| compound | case | method | remark | result |
|---|---|---|---|---|
| clean AlN(101̄0) surface | S atom (in F3S; bonded to 3 F, and to N of the surface) of reacted SF6 (split into F3S (on N) and 3 × F (on Al)), at a coverage of 1.08/nm² | r²SCAN+rVV10 | other products may be lower | shortest bond length S-F 1.51 Å; longest bond length S-F 1.52 Å; bond length S-N (to the surface) 1.44 Å; height above the adsorbate-free surface's top heavy atom 1.7 Å |
| Ru(0001) surface with a 1/4 ML p(2×2) oxygen adlayer in hcp hollow sites | S atom (in F3S; bonded to 3 F, and to Ru of the surface) of reacted SF4 (split into F3S (on Ru) and F (on Ru)), at a coverage of 0.99/nm² | r²SCAN+rVV10 | other products may be lower | shortest bond length S-F 1.58 Å; longest bond length S-F 1.59 Å; bond length S-Ru (to the surface) 2.02 Å; height above the adsorbate-free surface's top heavy atom 1.1 Å |